Calculated properties

Within r²SCAN+rVV10, cubic BiGaLi2 (No. 225) is found to have a theoretical energy band gap of 0.00 eV.
rhombohedral ScLaN2 (No. 166) was studied in r2SCAN, where its theoretical energy band gap equals 0.36 eV.
Within an optimally tuned hybrid with spin-orbit coupling, orthorhombic Rb2O (No. 62) is found to have a theoretical energy band gap of 4.22 eV.
orthorhombic CoAsS (No. 29) was studied in HSE06, where its theoretical energy band gap equals 1.77 eV. As measured, it has a band gap of 0.75 eV (cobaltite, 298 K).